Simulation summary

LiCuAl2S4 in I-4 was studied in DFT-r2SCAN, where its n-type DOS effective mass equals 0.44 mₑ, its effective density of states for electrons at T = 300 K equals 7.4e+18 cm⁻³, its energy separation to the next conduction band equals 0.32 eV, its effective mass of holes equals 5.9 mₑ, its density of states effective mass of holes equals 15 mₑ and its VB effective density of states at 300 K equals 1.5e+21 cm⁻³.

Mn1 S4 Si1 Tl2 in No. 15 was studied in r²SCAN+rVV10, where its electron effective mass along the b axis equals 0.98 mₑ, its me* at 10° from a equals 1.4 mₑ and its electron effective mass at 10° from the normal to the ab plane equals 2.7 mₑ.

Within GW (G0W0 from r²SCAN), Ag1 Al1 Cd2 Te4 in No. 121 is found to have a calculated minimum direct band gap of 2.01 eV, a quasiparticle weight at the valence band maximum of 0.78, a quasi-particle pole strength at the conduction band bottom of 0.80, a calculated energy gap including spin-orbit interaction of 1.81 eV and a calculated lowest direct energy gap with spin–orbit effects of 1.81 eV.

Within r²SCAN+U, Co3 F4 O2 in No. 2 is found to have a ΔHf of -1.82 eV atom⁻¹.